First-principles data

With HSE06, we obtain for the Sn-vacancy pair (SnGa–VGa) in wurtzite gallium mononitride (No. 186) (in its lowest form at each charge) (remark: not checked against measurements) a variation in defect formation energy with Fermi level at the top of the valence band, charge state -2, isotropic volume change of -1.5% of 162 meV, a variation in defect formation energy with Fermi level at the top of the valence band, charge state -2, isotropic volume change of +1.5% of -175 meV, a formation energy at -2% (001) biaxial strain relative to the unstrained crystal, charge state -2, Fermi level at the valence band maximum of 269 meV, a formation energy at +2% (001) biaxial strain relative to the unstrained crystal, charge state -2, Fermi level at the valence band maximum of -682 meV, a ΔE_form (-1% strain, uniaxial stress ∥ [100], q = -2, E_F at VBM, most stable orientation) of -24 meV and a ΔE_form (+1% strain, uniaxial stress ∥ [100], q = -2, E_F at VBM, most stable orientation) of -138 meV.
Calculations on the Al-Si pair (AlSi–SiC) in 4H-carborundum (in its lowest form at each charge) with HSE06 (remark: the pair may not be bound; not checked against measurements) yield a variation in defect formation energy with Fermi level at the top of the valence band, charge state -1, isotropic volume change of -1.5% of 408 meV, a variation in defect formation energy with Fermi level at the top of the valence band, charge state -1, isotropic volume change of +1.5% of -401 meV, a formation energy at -2% (001) biaxial strain relative to the unstrained crystal, charge state -1, Fermi level at the valence band maximum of 968 meV, a formation energy at +2% (001) biaxial strain relative to the unstrained crystal, charge state -1, Fermi level at the valence band maximum of -1109 meV, a formation energy relative to the unstrained crystal at -1% strain under [100] uniaxial stress, charge -1, Fermi energy at the valence band edge of 135 meV and a formation energy relative to the unstrained crystal at +1% strain under [100] uniaxial stress, charge -1, Fermi energy at the valence band edge of -242 meV.
With HSE06, we obtain for the Sr-W pair (SrHf–WHf) in ordered Hf0.5Zr0.5O2 (No. 7) (an ordered alloy, in its lowest form at each charge) (remark: the supercell may bias an open shell's anisotropy; not checked against measurements) a variation in defect formation energy with Fermi level at the top of the valence band, charge state -1, isotropic volume change of -1.5% of 201 meV, a variation in defect formation energy with Fermi level at the top of the valence band, charge state -1, isotropic volume change of +1.5% of -199 meV, a formation energy at -2% (001) biaxial strain relative to the unstrained crystal, charge state -1, Fermi level at the valence band maximum of 271 meV, a formation energy relative to the unstrained crystal at -1% strain under [100] uniaxial stress, charge -1, Fermi energy at the valence band edge of 16 meV and a formation energy relative to the unstrained crystal at +1% strain under [100] uniaxial stress, charge -1, Fermi energy at the valence band edge of -24 meV.